When gaseous NbO(OMe)2 (name: dimethoxooxoniobium) is calculated with ωB97X-D3(BJ), the shortest Nb-O distance (center to ligand) is 1.702 Å, the longest Nb-O distance (center to ligand) is 1.891 Å, the smallest O-Nb-O angle is 116 degrees and the largest O-Nb-O angle is 123 degrees.
When an NbOI2-type monolayer of NbOI2 (at +2% biaxial strain, relaxed from a polar start) is calculated with r2SCAN+rVV10 (remark: not checked against measurements), the shortest Nb-O distance (Nb with 6 neighbors) is 1.80 Å, the longest Nb-O distance (Nb with 6 neighbors) is 2.17 Å, the shortest Nb-I distance (Nb with 6 neighbors) is 2.78 Å and the longest Nb-I distance (Nb with 6 neighbors) is 2.91 Å.
When gaseous NbO(OH)2⁺ (singlet, cation of: dihydroxooxoniobium) is calculated with ωB97X-D3(BJ), the shortest Nb-O distance (center to ligand) is 1.658 Å, the longest Nb-O distance (center to ligand) is 1.835 Å, the smallest O-Nb-O angle is 109 degrees and the largest O-Nb-O angle is 112 degrees.
When gaseous NbO2(OH)⁺ (doublet, cation of: hydroxodioxoniobium) is calculated with ωB97X-D3(BJ), the shortest Nb-O distance (center to ligand) is 1.660 Å, the longest Nb-O distance (center to ligand) is 1.862 Å, the smallest O-Nb-O angle is 101 degrees and the largest O-Nb-O angle is 110 degrees.
When a monolayer of NbOBr2 isostructural with NbOI2 (+1% in-plane biaxial strain, relaxed starting from a polar phase) is calculated with r2SCAN+rVV10 (remark: not checked against measurements), the shortest Nb-O distance (Nb with 6 neighbors) is 1.81 Å, the longest Nb-O distance (Nb with 6 neighbors) is 2.10 Å, the shortest Nb-Br distance (Nb with 6 neighbors) is 2.59 Å and the longest Nb-Br distance (Nb with 6 neighbors) is 2.69 Å.